At the r²SCAN level, Ti5Si2As [I4/mcm] shows a first-neighbor distance r(Si–Si) of 2.42 Å, a nearest-neighbour Ti–Si distance of 2.54 Å and a nearest-neighbour Ti–As distance of 2.70 Å.
At the r2SCAN+U+rVV10 level, CsFePuCl6 [C2] shows a nearest-neighbour Fe–Cl distance of 2.46 Å, a nearest-neighbour Pu–Cl distance of 2.70 Å and a nearest-neighbour Cs–Cl distance of 3.42 Å.
According to r²SCAN, SrLa2WO7 [P21/c, No. 14] has a nearest-neighbour W–O distance of 1.89 Å, a nearest-neighbour La–O distance of 2.34 Å and a nearest-neighbour Sr–O distance of 2.50 Å.
According to r²SCAN, La2Ni4P3 [I-4m2, No. 119] has a nearest-neighbour Ni–P distance of 2.23 Å and a nearest-neighbour La–P distance of 2.99 Å.
According to r²SCAN, Ni3Sn-type La3Al [P63/mmc, No. 194] has a first-neighbor distance r(La–La) of 3.28 Å and a nearest-neighbour La–Al distance of 3.31 Å.
According to r²SCAN, TiCoIrZn [F-43m, No. 216] has a nearest-neighbour Co–Zn distance of 2.58 Å, a nearest-neighbour Ir–Zn distance of 2.58 Å and a nearest-neighbour Ti–Co distance of 2.58 Å.
At the r2SCAN+U level, Tl3UCl6 [P21/c] shows a nearest-neighbour U–Cl distance of 2.77 Å and a nearest-neighbour Tl–Cl distance of 3.13 Å.
According to r²SCAN, Ca4Cu3Zn [Pmm2, No. 25] has a first-neighbor distance r(Cu–Cu) of 2.46 Å, a nearest-neighbour Cu–Zn distance of 2.49 Å, a nearest-neighbour Ca–Cu distance of 2.98 Å and a nearest-neighbour Ca–Zn distance of 3.07 Å.
At the r²SCAN level, V3Rh2Pt [Imma] shows a nearest-neighbour V–Rh distance of 2.63 Å and a nearest-neighbour V–Pt distance of 2.67 Å.
At the r2SCAN+rVV10 level, C19H20O4 [P1, No. 1] shows a nearest-neighbour C–H distance of 1.08 Å, a nearest-neighbour C–O distance of 1.20 Å and a first-neighbor distance r(C–C) of 1.33 Å.
According to r2SCAN+rVV10, Sc2HfTe4 [C2/m] has a nearest-neighbour Hf–Te distance of 2.87 Å and a nearest-neighbour Sc–Te distance of 2.88 Å.
At the r²SCAN level, V5NiRh6 [Immm, No. 71] shows a nearest-neighbour V–Rh distance of 2.57 Å, a nearest-neighbour Ni–Rh distance of 2.58 Å and a first-neighbor distance r(V–V) of 2.62 Å.
According to r²SCAN, BaIr2Cu [R3m, No. 160] has a first-neighbor distance r(Ir–Ir) of 2.52 Å, a nearest-neighbour Ir–Cu distance of 2.56 Å and a nearest-neighbour Ba–Cu distance of 3.03 Å.
According to r²SCAN, V12P7 [P-6] has a nearest-neighbour V–P distance of 2.32 Å.
According to r²SCAN, Sc3PtSi3 [C2/m] has a first-neighbor distance r(Si–Si) of 2.38 Å, a nearest-neighbour Pt–Si distance of 2.40 Å and a nearest-neighbour Sc–Si distance of 2.78 Å.
At the r²SCAN level, Ti6Pt5Zn [C2/m, No. 12] shows a nearest-neighbour Ti–Pt distance of 2.75 Å, a first-neighbor distance r(Ti–Ti) of 2.77 Å and a nearest-neighbour Ti–Zn distance of 2.78 Å.
According to r2SCAN+rVV10, C14H11NO2S [P-1, No. 2] has a nearest-neighbour C–H distance of 1.08 Å, a first-neighbor distance r(C–C) of 1.39 Å, a nearest-neighbour O–S distance of 1.44 Å and a nearest-neighbour C–N distance of 1.48 Å.
According to r²SCAN, Na4Y3ScO8 [R-3m] has a nearest-neighbour Sc–O distance of 2.18 Å, a nearest-neighbour Y–O distance of 2.26 Å and a nearest-neighbour Na–O distance of 2.47 Å.
At the r2SCAN+rVV10 level, LiInTeSe [I212121] shows a nearest-neighbour Li–Se distance of 2.55 Å, a nearest-neighbour In–Se distance of 2.62 Å and a nearest-neighbour Li–Te distance of 2.74 Å.
According to r2SCAN+rVV10, SbTe3 [Pmmm, No. 47] has a first-neighbor distance r(Sb–Sb) of 3.06 Å and a first-neighbor distance r(Te–Te) of 3.06 Å.
At the r²SCAN level, Cu6InSn [P-6m2, No. 187] shows a first-neighbor distance r(Cu–Cu) of 2.56 Å, a nearest-neighbour Cu–In distance of 2.73 Å and a nearest-neighbour Cu–Sn distance of 2.73 Å.
According to r²SCAN, La2TiPd3Sn4 [P-4m2, No. 115] has a nearest-neighbour Pd–Sn distance of 2.66 Å, a nearest-neighbour Ti–Sn distance of 2.75 Å and a nearest-neighbour La–Pd distance of 3.43 Å.
At the r²SCAN level, FePt4Ag [P4/mmm, No. 123] shows a nearest-neighbour Fe–Pt distance of 2.66 Å, a first-neighbor distance r(Ag–Ag) of 2.75 Å and a first-neighbor distance r(Pt–Pt) of 2.75 Å.
At the r²SCAN level, CsInHfF6 [P312] shows a nearest-neighbour Hf–F distance of 2.01 Å, a nearest-neighbour In–F distance of 2.72 Å and a nearest-neighbour Cs–F distance of 3.04 Å.